* YSc₆Mg (space group No. 187): r²SCAN DOS(EF) 0.88 per eV per atom
* ScMn₃Ge₂ (space group No. 194): r²SCAN DOS(EF) 0.58 per eV per atom
* ScAg4Zn5 (space group P4/mmm): r²SCAN DOS(EF) 0.36 per eV per atom
* ZrNiRhAl (space group No. 216): r²SCAN DOS(EF) 0.22 per eV per atom
* Sc₃ZrRh (space group No. 12): r²SCAN DOS(EF) 0.94 per eV per atom
* YAuAl (space group No. 189): r²SCAN DOS(EF) 0.52 per eV per atom
* Ti₁₂In₃Sb (space group No. 47): r²SCAN DOS(EF) 0.96 per eV per atom
* BaCa₂Zn₄ (space group No. 71): r²SCAN DOS(EF) 0.71 per eV per atom
* B2 ScRh: r²SCAN DOS(EF) 0.27 per eV per atom
* Sc₅TaRu₆ (space group No. 65): r²SCAN DOS(EF) 0.57 per eV per atom
* HfCu4Ag (space group F-43m): r²SCAN DOS(EF) 0.58 per eV per atom
* YPdPtZn (space group No. 160): r²SCAN DOS(EF) 0.40 per eV per atom